First-principles data

The initial uptake of tricarbonyl(trimethylenemethane)ruthenium after the inhibitor aniline (100 Pa; a layer with a one-molecule gap in each cell wherever it stays) on OH-terminated Cu$_{2}$O(100) (5.6 bridging groups per nm², a model for native Cu oxide) relative to OH-terminated amorphous SiO$_{2}$ (4.1 groups per nm²) (gas-phase precursor at a pressure of 10 Pa) was studied in transition-state theory on r2SCAN+rVV10 (no better than guessing on published processes) (remark: this method missed its lab check on sticking probabilities; first steps on ideal surfaces, not a film's selectivity; one patch of a glass that a learned potential made; the limits are for a further step that takes 1 s or no time; the reference surface relaxed to a lower form; the slab has a lower form; this approach missed its lab check on selectivity; uptake on oxidised Cu is rough), where its lower limit of log10 of the uptake rate on oxidised Cu over that on SiO2 (250 °C) equals -8.9, its lower limit of log10 of the uptake rate on oxidised Cu over that on SiO2 (350 °C) equals -7.3, its upper limit of log10 of the uptake rate on oxidised Cu over that on SiO2 (250 °C) equals -7.4 and its upper limit of log10 of the uptake rate on oxidised Cu over that on SiO2 (350 °C) equals -4.0.